DFT results

With r2SCAN, we obtain for Zr5CTe3 (space group No. 12) (spin-unpolarized) a volume of 26.9 Å³/atom.